Simulation summary

Within r2SCAN, monoclinic Nb2O5 (space group C2/c) is found to have a weighted surface energy of the Wulff shape of 0.74 J m-2, a fraction of the Wulff shape covered by the predominant {hkl} family of 38 %, a flatness of the Wulff construction of 1.34, a crystal elongation from the Wulff construction of 1.15, a Wulff crystal sphericity of 0.86 and a formation energy E_f of 5 nm NPs of -2.793 eV/atom. orthorhombic B4VW2 (space group Immm) was studied in r2SCAN, where its calculated band gap equals 0.00 eV. Within HSE06, monoclinic Al2N4SiZn (space group Cm) is found to have a calculated band gap of 5.09 eV. Within a hydrogen-like model (on r²SCAN's band mass), interstitial H in Ag2S (space group P212121) (remark: a hydrogen-like estimate) is found to have an EC − ED of 0.01 eV and a distance of the deepest charge transition level from the closer band edge of 0.01 eV. orthorhombic Rb2Se4Zn3 (space group Ibam) was studied in HSE06, where its average volume per atom equals 27.8 Å3/atom. In the lab, Mo2Na2O7 (orthorhombic, Cmce) shows a density of 3.53 g/cm³. Within PBEsol, monoclinic Mo2Na2O7 (space group C2/m) is found to have a density of 3.38 g/cc and an E_compound − E_competing phases of 24 meV per atom. Within r2SCAN, the hexagonal AgBr3Pb3Se4Si (10-10) surface (space group P63) is found to have a surface energy of 0.18 J m-2. Within r2SCAN, the orthorhombic LaO7SbSnSr (0 1 1) surface (space group Imma) (remark: may be polar) is found to have a surface energy of 1.69 J m-2. the tetragonal LaPd6Sn (1 1 4) surface (space group P4/mmm) was studied in RPBE, where its RPBE ΔE_ads(*O) equals 0.31 eV, its ΔE_ads(CO) at the RPBE level equals -1.38 eV and its RPBE ΔΔE_ads (O − CO) equals 1.69 eV. The (211) surface of Ba4Pt6O19 (space group I23) was studied in r2SCAN, where its surface energy equals 1.34 J m-2. An oxygen interstitial (O_i) in orthorhombic O7SbSc2Y (space group Cmcm) was studied in the study of a defect (r²SCAN, against HSE06's band edges), where its defect formation energy (DFE) with EF at the center of the band gap, under defect-favoring growth conditions equals 1.31 eV and its formation energy of the interstitial with the Fermi level at midgap, referenced to the pure element equals 0.21 eV. Within BEEF-vdW, hydrogen at an interstitial site (H_i) in orthorhombic AlO3Pm (space group Pnma) (remark: 4f moments left out) is found to have a binding energy of an extra hydrogen atom to the host lattice of -3.68 eV, an excess volume of the cell with one added H atom over the pristine cell of 5.2 Å3 and a net cell magnetic moment change ΔM for one added H atom of 1 μB. rhombohedral CaO2Y (space group R-3m) was studied in r2SCAN, where its net magnetic moment μ equals 0.00 μB/atom. Within HSE06, tetragonal ordered MgIn0.2Al1.8Te4 (space group I-4) is found to have a calculated band gap of 2.71 eV. Within r2SCAN, the orthorhombic Be3Te4Zn (1 2 0) surface (space group Pmn21) is found to have a surface energy of 0.36 J m-2. monoclinic Bi3SbSr8Te2 (space group Pm) was studied in r²SCAN+rVV10, where its shear modulus of elasticity equals 15 GPa and its Young's modulus E equals 39 GPa.